Task: estimate the r²SCAN+U result for Cu2MgO4 (copper magnesium oxide) [P2/c].
Answer: density 4.72 g/cm³

Task: estimate the r²SCAN+rVV10 result for ordered Mg0.5Zn0.5Te [R3m].
Answer: density 4.67 g/cm³, energy above competing phases 19 meV/atom and cohesive energy 2.89 eV/atom

Task: estimate the r2SCAN meta-GGA result for Mg6NiC3 (magnesium nickel carbide) [Ia-3].
Answer: density 2.56 g/cm³, energy above competing phases 594 meV/atom, cohesive energy 3.22 eV/atom and states at Fermi level 0.58 per eV per atom

Task: estimate the r²SCAN+U result for MnPdPt2O6 [Cmmm].
Answer: density 9.45 g/cm³ and energy above competing phases -15 meV/atom

In experiments on V2O5 (Pmmn), the density is 3.35 g/cm³ (orthorhombic, theoretical density) and the cohesive energy is 5.56 eV per atom.
Q: What does r²SCAN+rVV10 give for α-divanadium pentoxide?
A: The density is 3.50 g/cm³, the energy above competing phases is 13 meV/atom and the cohesive energy is 5.94 eV/atom.

Experiment gives MgGa2O4 (spinel, Fd-3m) a density of 5.298 g/cm³ (X-ray density).
Task: estimate the r2SCAN meta-GGA result for magnesium gallium oxide [P4_122].
Answer: density 5.35 g/cm³, energy above competing phases -53 meV/atom and cohesive energy 5.07 eV/atom

Q: What does r2SCAN meta-GGA give for Mo9TcGe2B4 [Cm] (no spin)?
A: The density is 9.34 g/cm³, the cohesive energy is 5.88 eV/atom and the states at Fermi level is 0.604 per eV per atom.

Task: estimate the r2SCAN meta-GGA result for Ba2InUS6 (barium indium uranium sulfide) [Pmn2_1].
Answer: density 5.26 g/cm³, energy above competing phases 21 meV/atom and cohesive energy 4.75 eV/atom

Q: What does r²SCAN+rVV10 give for Ba3Pd2Cu2 intermetallic [R-3m]?
A: The density is 5.74 g/cm³, the energy above competing phases is 35 meV/atom, the cohesive energy is 3.72 eV/atom and the states at Fermi level is 0.61 per eV per atom.

Q: What does r2SCAN meta-GGA give for Y5RhAu9 [I4]?
A: The density is 12.46 g/cm³, the energy above competing phases is 29 meV/atom, the cohesive energy is 4.67 eV/atom and the states at Fermi level is 0.35 per eV per atom.

Q: What does DFT (PBEsol) give for Ti5O3N4 [C2/m]?
A: The density is 4.59 g/cm³, the energy above competing phases is 73 meV/atom and the states at Fermi level is 0.15 per eV per atom.

Q: What does r2SCAN meta-GGA give for RaTiO3 (radium titanium oxide) [R3m]?
A: The density is 7.68 g/cm³, the energy above competing phases is -15 meV/atom and the cohesive energy is 6.21 eV/atom.